DFT results

formula, case, theory, closest Sb-Mo separation at the solute atom [Å], closest Sb-Si separation at the solute atom [Å], Bader charge of the Sb solute [e], Voronoi volume of the Sb solute [Å^3]
Si-site Sb at the symmetric tilt grain boundary with (114) boundary plane and [1-10] tilt axis in C11b MoSi2, "preferred segregation site, areal solute density 1/0.81 nm⁻²", DFT-r2SCAN, 2.73, 2.79, -0.06, 17.9